Computed values

formula & case & theory & min. d(O–Rh), adsorbate O to surface Rh [Å] \\
\hline
H$_{2}$O adsorbate on the clean (111) surface of rhodium & coverage 1.01 per nm², intact & rev-vdW-DF2 & 2.27 \\